Computed values

| crystal | symmetry | system | method | remark | result |
|---|---|---|---|---|---|
| Ba$_3$H$_5$ | P6$_3$/mcm, #193 | no spin | r²SCAN | - | crystal density 4.39 g/cm3; E$_{coh}$ per atom 2.78 eV atom⁻¹; total density of states (TDOS) at E$_F$ 0.215 per eV per atom |
| SrSn$_2$Se$_5$ | C2/c, #15 | - | r²SCAN | - | ΔH$_f$ -0.9 eV atom⁻¹ |
| Re3Fe4Pd | P-6m2 | - | r²SCAN | - | calculated band gap 0.0 eV |
| Hf3PtC2 | C2/m | - | r²SCAN | - | cell volume per atom 15 Å³/atom |
| Co$_3$Ni (001) surface | I4/mmm, #139 | - | r²SCAN | - | γ$_{surf}$ 2.5 J m-2 |
| Bi$_2$SnS$_5$ | Pnma, #62 | - | r2SCAN+rVV10 | - | cell volume per atom 25 Å³/atom |
| Zr2OSe3 | P21/m | - | r2SCAN+rVV10 | - | crystal density 5.57 g/cm3; ΔE vs. competing phases 25 meV atom⁻¹; E$_{coh}$ per atom 5.92 eV atom⁻¹ |
| MnFe$_3$Al$_8$ | P4/mmm, #123 | - | r²SCAN | the magnetic order is undecided | maximum local magnetic moment 2.85 μB; J$_s$ 0.18 T; absolute spin polarisation at the Fermi level 53 %; energy change from FM to the most stable non-FM ordering 0.0 meV per magnetic atom |
| ReC | P$\bar{6}$m2, #187 | - | r²SCAN | - | net magnetization 0.0 Bohr magnetons per atom |
| Ba$_2$V$_5$SbAs$_4$ | I4/m, #87 | - | r²SCAN | - | bulk modulus 45 GPa |
| GeSi$_2$O$_6$ | P3$_2$12, #153 | - | r²SCAN | - | net magnetization 0.0 Bohr magnetons per atom |
| Ag$_2$HfO$_3$ | R$\bar{3}$c, #167 | - | r²SCAN | - | calculated lowest direct bandgap 1.39 eV |